DFT results

Formula  Symmetry  System  Theory  Electron affinity (EA) [eV]
MgHg2Te3  Cc  (010) surface, 13.7 Å film  HSE06  4.04
KZnP(11$\bar{2}$0) slab  P6$_3$/mmc  4.0 Å film  PBEsol  1.75
ZrSSe  P2/m  two-dimensional crystal, 1 layer  r2SCAN+D3(BJ)  5.28
K$_2$SrCd$_2$O$_4$(0 1 0) slab  C2/m  5.6 Å film  HISS  1.75
Rb5Cl4I  C2/m  (100) surface, 20.5 Å film  LAK  0.78
MnNi$_2$S$_6$  C2/m  two-dimensional crystal, 2 layers  r²SCAN  5.60
InAlCl$_6$  -  two-dimensional crystal  BLYP  3.78
NiGeO$_3$(0001) slab  R$\bar{3}$  13.6 Å film  vdW-DF-cx  4.46